Computed values

Task: estimate the r²SCAN+SOC result for orthorhombic Zn₄YSr [Immm, #71].
Answer: cell volume per atom 22.1 Å^3/atom

Q: What does HSE06 give for tetragonal silicon dioxide [I4̄2d, #122] (remark: doubtful: it includes the strain energy of another functional's geometry)?
A: The structural energy difference relative to the C2221 form is -3.25 meV per atom.